compound; symmetry; case; method; shortest Mn–N bond length, q = +3 [Å]; shortest Mn–N bond length, q = +2 [Å]; shortest Mn–N bond length, q = +1 [Å]; shortest Mn–B bond length, q = -1 [Å]
Al7BN8; Cm, No. 8; manganese at an interstitial site, ordered phase of the alloy; HSE06; 1.95; 1.90; 1.92; 1.71